Simulation summary

BaTeSe2 (C2/c), (001) surface, 7.2 Å film by PBEsol -> EA 4.21 eV
melilite-type Be2Y2SiO7(100) surface, 3.6 Å thick layer by HISS -> EA 1.74 eV
PdF4, (100) film, ≈12-Å-thick layer by r2SCAN -> EA 8.96 eV
HoSF (P4/nmm), (100) surface, 7.5 Å film by r2SCAN (remark: doubtful: the cell isn't fully relaxed) -> EA 5.04 eV